compound  space group  method  result
Cs3K(SeO3)2  #164  DFT (r2SCAN)  Bader partial charge averaged over Cs sites 0.86 e; Bader partial charge averaged over K sites 0.88 e; Bader partial charge averaged over Se sites 1.91 e; Bader partial charge averaged over O sites -1.22 e
ScVSi  #129  DFT (r2SCAN)  Bader partial charge averaged over Sc sites 1.48 e; Bader partial charge averaged over V sites 0.54 e; Bader partial charge averaged over Si sites -2.02 e
Cs3Pb2I4Cl3  #44  r2SCAN+rVV10  Bader partial charge averaged over Cs sites 0.86 e; Bader partial charge averaged over Pb sites 1.16 e; Bader partial charge averaged over I sites -0.66 e; Bader partial charge averaged over Cl sites -0.74 e
rhombohedral cadmium titanate  -  DFT (r2SCAN)  Bader partial charge averaged over Cd sites 1.36 e; Bader partial charge averaged over Ti sites 2.32 e; Bader partial charge averaged over O sites -1.23 e
CaCuAlSi2  #119  DFT (r2SCAN)  Bader partial charge averaged over Ca sites 1.37 e; Bader partial charge averaged over Cu sites -0.29 e; Bader partial charge averaged over Al sites 1.83 e; Bader partial charge averaged over Si sites -1.46 e
AgCoF4  #65  r2SCAN+U  Bader partial charge averaged over Ag sites 0.89 e; Bader partial charge averaged over Co sites 1.94 e; Bader partial charge averaged over F sites -0.71 e
SrPtIn3  I4mm  DFT (r2SCAN)  Bader partial charge averaged over Sr sites 1.42 e; Bader partial charge averaged over Pt sites -1.43 e; Bader partial charge averaged over In sites 0.00 e
K2CrH5  P4/mmm  DFT (r2SCAN)  Bader partial charge averaged over K sites 0.82 e; Bader partial charge averaged over Cr sites 1.27 e; Bader partial charge averaged over H sites -0.58 e